First-principles data

compound, symmetry, functional, Curie temperature T_C [K], mean-field ordering temperature [K], Weiss temperature [K], spin wave (SW) bandwidth W_SW [meV]
NiSe4, "P2_1/c, monoclinic", DFT-r2SCAN, 111, 163, 163, 337